Within r2SCAN, Sc2IrRu3As4 (C222) is found to have a formation energy of -0.61 eV/atom.

Within BEEF-vdW, Au2Ag (I4/mmm, no. 139) is found to have a density of states within about 0.2 eV of the Fermi level of 0.298 states/eV per atom and a mean Fermi velocity of 11.10 10⁵ m/s.

Within HSE06, Zn substituting for Mg (next to 3 Se and 1 Te) in Mg2Cd4Se5Te (P3m1) (1 in 8) (remark: doubtful: it includes the strain energy of another functional's geometry) is found to have a substitution energy of 1.23 eV.

Within WC, the (0001) FeCu2Al4 surface (R-3m, no. 166) (19.7 Å slab) (remark: doubtful: it includes the strain energy of another functional's geometry) is found to have a surface energy of 1.58 J/m2.

Within HSE12, a neutral indium vacancy defect in BaAg3In4 (P4/mmm, no. 123) (32-atom simulation cell) is found to have a density of states within about 0.4 eV of the Fermi level of 0.372 states/eV per atom.

A neutral iodine vacancy defect (site 1 of 2) in a sheet of ZrI2 (36-atom simulation cell) was studied in HSE06, where its calculated widest gap near the Fermi level equals 0.671 eV, its calculated gap between filled and empty levels equals 0.671 eV, its net spin moment of the cell equals 1 μB and its largest spin moment on one atom equals 0.477 μB.

Within r²SCAN+rVV10, Li2Ta5NbO16 (Pc, no. 7) (remark: doubtful) is found to have an electron effective mass of 2.11 m_e.

A neutral titanium vacancy defect in Ti2WTa2C5 (R-3m, no. 166) (40-atom simulation cell) was studied in r²SCAN+SOC, where its density of states within about 0.4 eV of the Fermi level equals 0.294 states/eV per atom.